Computed values

1. wurtzite AlN [P6_3mc, No. 186], W atom occupying an Al lattice site (WAl), spin-1/2 center with charge +2, near-Cs symmetry: DD-PBE0 on HSE06 geometries combined contribution of all aluminum atoms to the net spin magnetisation 0.08 electrons, combined contribution of all nitrogen atoms to the net spin magnetisation 0.21 electrons, combined contribution of all tungsten atoms to the net spin magnetisation 0.71 electrons
2. alpha-Al2O3 [R-3c, No. 167], Si atom occupying an Al lattice site neighboring a C atom occupying an O lattice site (SiAl–CO), q = 0, S = 1/2, approximately C1 symmetry: r2SCAN on HSE06 geometries combined contribution of all aluminum atoms to the net spin magnetisation 0.07 electrons, combined contribution of all carbon atoms to the net spin magnetisation 0.74 electrons, combined contribution of all oxygen atoms to the net spin magnetisation 0.18 electrons, combined contribution of all silicon atoms to the net spin magnetisation 0.01 electrons
3. polar orthorhombic HfO2 [Pca2_1, No. 29], Y atom occupying a Hf lattice site neighboring an Al atom occupying a Hf lattice site (YHf–AlHf), q = -1, S = 1/2, approximately C1 symmetry: PBEsol on HSE06 geometries (remark: this charge is never the stable one; the electron may be partly the host's own) combined contribution of all aluminum atoms to the net spin magnetisation -0.01 electrons, combined contribution of all hafnium atoms to the net spin magnetisation -0.01 electrons, combined contribution of all oxygen atoms to the net spin magnetisation 1.01 electrons, combined contribution of all yttrium atoms to the net spin magnetisation 0.00 electrons
4. beta-Ga2O3 [C2/m], Al on Ga's site next to Ca on Ga's site, charge 0, spin 1/2, on the Ga site with 6 O at a mean 2.00 Å and the Ga site with 6 O at a mean 2.00 Å, about C1 symmetry: PBEsol on HSE06 geometries combined contribution of all aluminum atoms to the net spin magnetisation 0.00 electrons, combined contribution of all calcium atoms to the net spin magnetisation 0.00 electrons, combined contribution of all gallium atoms to the net spin magnetisation -0.01 electrons, combined contribution of all oxygen atoms to the net spin magnetisation 1.02 electrons